Computed values

compound  symmetry  method  calculated band gap [eV]
Hg2BeTe3  Cmc21  HSE06  1.22
triclinic Na2LiP3O9·4H2O  P-1, no. 2  HSE06  7.19